Calculated properties

compound & space group & system & functional & remark & result \\
\hline
MgZnF4 & Cmmm & Li substituting for Zn, 1 in 4 & DFT (PBE) & doubtful & net spin moment of the cell 1 μB \\
NiSi$_{3}$P$_{4}$ & I$\bar{4}$2m, tetragonal & neutral interstitial phosphorus, pure-element reservoirs, 32-atom supercell & MACE-MPA-0 (machine-learned potential) & - & formation energy 2.30 eV \\
BaAg$_{2}$S$_{2}$ & P$\bar{3}$m1, trigonal & (11$\bar{2}$0) slab, 8.6 Å thick & PBE0@PBE & - & calculated smallest direct gap 2.865 eV \\
spinel MgGa$_{2}$O$_{4}$ & Fd$\bar{3}$m, cubic & - & SevenNet-0 (machine-learned potential) & - & volume 10.8 Å³ per atom \\
GaSe & P6$_{3}$/mmc, hexagonal & (10$\bar{1}$0) slab, 6.5 Å thick & revPBE+D3(BJ) & doubtful: it includes the strain energy of another functional's geometry & surface energy 0.68 J/m² \\
cubic SrF2 & Fm-3m & - & r2SCAN meta-GGA & - & calculated band gap 7.58 eV \\
Nb2CN & Pmmn & (010) surface, 6.6 Å film & DFT (PBE) & doubtful: it includes the strain energy of another functional's geometry & surface energy 1.32 J/m² \\
Ge3Si3N8 & Pm & Ga substituting for Ge (site 2 of 3), 1 in 6 & DFT (PBEsol) & doubtful: the moment doesn't fit the electron count, so bands are partly filled on this k-mesh & calculated widest gap near the Fermi level 3.231 eV; calculated gap between filled and empty levels 0.000 eV \\
B2 CoAl & - & (1 1 0) slab, 22.2 Å thick & DFT (PBEsol) & doubtful: it includes the strain energy of another functional's geometry & surface energy 2.54 J/m² \\
Be3ZnO4 & Amm2 & (110) surface, 6.4 Å film & DFT (PBEsol) & - & mean distance to the nearest neighbour 1.605 Å; distance between the film's outermost nuclei 5.670 Å; shortest distance between two atoms 1.512 Å \\
alpha-MoB$_{2}$ & - & - & DFT-LDA & - & density of states within about 0.4 eV of the Fermi level 0.505 states/eV per atom \\
SnPtS$_{4}$ & P2/m, monoclinic & two-dimensional (2D) nanosheet, N = 2 layers & PBE+D3(BJ) & - & electron affinity 4.83 eV \\
ordered Hf$_{0.5}$Ti$_{0.5}$O$_{2}$ & Pmma, orthorhombic & (1 0 0) slab, 3.9 Å thick & DFT (PBE) & - & electron affinity 4.12 eV \\
Sb$_{2}$S$_{3}$ & R$\bar{3}$m, rhombohedral & two-dimensional (2D) nanosheet, N = 3 layers & SCAN & - & hole mass (harmonic mean over directions) 0.813 m_e \\
ScTaO$_{4}$ & C2/c, monoclinic & (0 1 0) slab, 10.8 Å thick & r2SCAN meta-GGA & - & surface energy 1.19 J/m² \\
PdIn$_{2}$ & I4/mmm, tetragonal & - & WC & - & density of states within about 0.2 eV of the Fermi level 0.245 states/eV per atom; mean Fermi velocity 11.24 10⁵ m/s \\
ordered Ta$_{0.5}$Nb$_{0.5}$Co$_{3}$ & Fm$\bar{3}$m, cubic & neutral tantalum on the cobalt site, cell size N$_{atoms}$ = 32 & DFT (PBEsol) & - & mean outward shift of the defect site's first shell of neighbours 0.066 Å; largest shift of a host atom 0.144 Å \\
antiperovskite La$_{3}$InC & - & neutral indium vacancy, pure-element reservoirs, 40-atom supercell & PET-OMAD-S (machine-learned potential) & - & formation energy 2.38 eV \\
Pt2SSe3 & Pm & - & r2SCAN+D3(BJ) & - & lattice constant a 5.223 Å; lattice constant b 3.682 Å; lattice constant c 6.378 Å; β of the conventional cell 90.12 ° \\
Bi$_{3}$SbTe$_{4}$Se$_{2}$ & - & two-dimensional (2D) nanosheet & HSE06@PBE & doubtful & electron affinity 4.21 eV \\
NbSiAs & P4/nmm, tetragonal & neutral arsenic vacancy, cell size N$_{atoms}$ = 24 & DFT (PBEsol) & - & density of states within about 0.4 eV of the Fermi level 0.325 states/eV per atom \\
GaAl$_{5}$P$_{5}$As & Cm, monoclinic & - & MS2 & doubtful: it includes the strain energy of another functional's geometry & formation energy -0.68 eV per atom \\
CaF2-type CoSi$_{2}$ & - & - & r2SCAN meta-GGA & - & density of states within about 0.2 eV of the Fermi level 0.333 states/eV per atom; mean Fermi velocity 7.666 10⁵ m/s \\
CrMoN$_{2}$ & P6$_{3}$/mmc, hexagonal & - & LAK & - & density of states within about 0.4 eV of the Fermi level 0.654 states/eV per atom \\